Simulation summary

Compound, Space group, System, Theory, Remark, Result
ordered Ta0.5Nb0.5C, P-6m2, under 10 GPa pressure, PET-OMAD-S (machine-learned potential), -, V/N 12.4 Å3/atom
CTiO4, I41/amd, -, PBE, without LO-TO splitting, maximum zone-center phonon frequency (no LO-TO splitting) 976 cm-1